First-principles data

Ga2MoO6 (P4_2/mnm) was studied in DFT-r2SCAN, where its r2SCAN-BTE κl ∥ a at room temperature equals 4.89 W/(m·K), its lattice thermal cond. κ_latt ∥ b (T = 300 K, r2SCAN, Boltzmann eq.) equals 4.89 W/(m·K), its lattice thermal conductivity along the c axis at room temperature (BTE, r2SCAN) equals 4.21 W/(m·K), its phonon mean free path at which the normalized cumulative κL reaches 0.5 (BTE with r2SCAN, T = 300 K) equals 6.2 nm, its directionally averaged lattice thermal conductivity κl at room temperature for a monoisotopic composition (Peierls–Boltzmann equation, r2SCAN) equals 4.69 W/(m·K) and its relative weight of four-phonon processes in the scattering of heat-conducting phonons at room temperature (r2SCAN Boltzmann transport) equals 11.1 %.
wurtzite-derived Mg2SbN3 (Cmc21) was studied in r2SCAN+rVV10, where its r2SCAN-BTE κl ∥ a at room temperature equals 38.51 W/(m·K), its lattice thermal cond. κ_latt ∥ b (T = 300 K, r2SCAN, Boltzmann eq.) equals 39.49 W/(m·K), its lattice thermal conductivity along the c axis at room temperature (BTE, r2SCAN) equals 48.75 W/(m·K), its phonon mean free path at which the normalized cumulative κL reaches 0.5 (BTE with r2SCAN, T = 300 K) equals 243.8 nm, its directionally averaged lattice thermal conductivity κl at room temperature for a monoisotopic composition (Peierls–Boltzmann equation, r2SCAN) equals 43.85 W/(m·K) and its relative weight of four-phonon processes in the scattering of heat-conducting phonons at room temperature (r2SCAN Boltzmann transport) equals 2.4 %.